{"compound": "Nb₅Se₄", "space_group": "I4/m", "method": "r2SCAN meta-GGA", "particle elongation (Gibbs–Wulff construction)": 1.88, "equilibrium crystal shape (ECS) flatness": 1, "area fraction of the dominant facet family in the Wulff shape [%]": 41, "Wulff-shape surface energy Σγ_hkl A_hkl/ΣA_hkl [J/m²]": 0.75, "5 nm particle formation energy [eV atom⁻¹]": -0.678, "sphericity (Wulff construction)": 0.88}
{"compound": "Ba₂Si₅N₈", "space_group": "Pmn2₁", "system": "gap: HSE06, wavelength: 589, thickness: 500", "method": "r²SCAN with independent particles and HSE06's gap, where absorption reaches 1 per μm", "remark": "0.37 eV above the gap", "photon energy at which the absorption coefficient reaches 1 μm⁻¹ [eV]": 4.49}
{"compound": "La₃ZnN", "space_group": "Pm3̄m", "method": "r2SCAN meta-GGA", "mass density [g/cc]": 6.29, "formation energy ΔEcp relative to the most competing phases [meV/atom]": 53, "cohesive energy [eV atom⁻¹]": 4.36, "N(EF) [per eV per atom]": 0.79}
{"compound": "Ca₂HfO₄", "space_group": "Pbam", "method": "HSE06 hybrid DFT", "calculated VBM–CBM gap [eV]": 5.48}
{"compound": "BaNiO2", "space_group": "Cmcm", "system": "interstitial O", "method": "r²SCAN+U", "remark": "may include the filling of a band", "binding energy (BE) of one additional O atom [eV]": 1.23}
{"compound": "Pb₂Y₂O₇", "space_group": "Fd3̄m", "system": "(211)-oriented surface, atoms: as cut", "method": "r²SCAN+rVV10", "semi-local DFT ionization potential (IP) [eV]": 5.59, "semilocal EA [eV]": 4.07}
{"compound": "BaLa₂ZnS₅", "space_group": "I4/mcm", "method": "G₀W₀@r²SCAN (with r²SCAN's spin-orbit coupling added)", "calculated minimum direct band gap (G0W0+SOC) [eV]": 2.63, "calculated Eg,dir − Eg (G0W0+SOC) [eV]": 0.00}
{"compound": "InAlN₂", "space_group": "Pmc2₁", "method": "r²SCAN, averaged at 300 K, over all directions", "⟨mh*⟩ [m₀]": 1.08}
{"compound": "Hf₃O", "space_group": "R3̄c", "system": "(101̄0)-oriented surface", "method": "r²SCAN+rVV10", "electron work function [eV]": 3.29}
{"compound": "Ca₅Ga₂N₄", "space_group": "Cmce", "method": "r2SCAN meta-GGA", "particle elongation (Gibbs–Wulff construction)": 1.07, "equilibrium crystal shape (ECS) flatness": 1.33, "area fraction of the dominant facet family in the Wulff shape [%]": 30, "Wulff-shape surface energy Σγ_hkl A_hkl/ΣA_hkl [J/m²]": 0.87, "5 nm particle formation energy [eV atom⁻¹]": -0.802, "sphericity (Wulff construction)": 0.88}
{"compound": "Cu₂CdSnTe₃Se", "space_group": "Cm", "method": "r2SCAN meta-GGA", "mass density [g/cc]": 5.92, "formation energy ΔEcp relative to the most competing phases [meV/atom]": 23, "cohesive energy [eV atom⁻¹]": 2.99}
{"compound": "ScNbSi", "space_group": "P4/nmm", "method": "revTPSS", "volume per atom [Å³/atom]": 18.3}
{"compound": "Bi₃GaS₆", "space_group": "Cmc2₁", "system": "V_Bi⁰ defect, Bi-rich", "method": "r2SCAN meta-GGA", "ΔEf [eV]": 2.49}
{"compound": "molybdenum sulfide selenide", "space_group": "P3̄m1", "method": "r²SCAN+rVV10", "formation energy [eV atom⁻¹]": -0.86}
{"compound": "YMn₂B₆", "space_group": "Immm", "method": "r2SCAN meta-GGA", "formation energy [eV atom⁻¹]": -0.57}
{"compound": "ZrOsGe", "space_group": "P6̄2m", "method": "r2SCAN meta-GGA", "volume per atom [Å³/atom]": 16.6}
{"compound": "Ca3UN4", "space_group": "I4/mmm", "method": "r2SCAN meta-GGA", "mass density [g/cc]": 5.84, "formation energy ΔEcp relative to the most competing phases [meV/atom]": 12, "cohesive energy [eV atom⁻¹]": 5.36}
{"compound": "BaPd₂Zn₂", "space_group": "I4/mmm", "system": "(103)-oriented surface", "method": "r2SCAN meta-GGA", "remark": "on (103), S next to Ba, H to Ba, Pd and Zn", "r2SCAN dissociative adsorption energy of H₂S (adjacent fragments) [eV]": -1.68}
{"compound": "Sc₃InN₂", "space_group": "P6₃/mmc", "method": "r2SCAN meta-GGA", "formation energy [eV atom⁻¹]": -1.64}
{"compound": "Fe₅Co₆Al", "space_group": "Immm", "system": "(100)-oriented surface", "method": "RPBE", "electron work function [eV]": 4.66}
{"compound": "ZnAlSbTe", "space_group": "R3m", "method": "r²SCAN+rVV10", "mass density [g/cc]": 4.95, "formation energy ΔEcp relative to the most competing phases [meV/atom]": 9, "cohesive energy [eV atom⁻¹]": 3.06}
{"compound": "Ac₃Pt₅", "space_group": "P6̄2m", "method": "r2SCAN meta-GGA", "shear modulus G [GPa]": 31, "modulus of elasticity in tension [GPa]": 83}
{"compound": "KTl₂BSe₃", "space_group": "P2₁/m", "system": "(101̄)-oriented surface", "method": "r²SCAN+rVV10", "VBM depth below vacuum [eV]": 4.40}
{"compound": "Ag₂Ga₂SeS₃", "space_group": "C2", "system": "Zn_Ga defect", "method": "r²SCAN, against HSE06's band edges", "deepest defect transition level, from the nearer of the VBM and CBM [eV]": 0.11, "dopant acceptor level above the VBM [eV]": 0.11}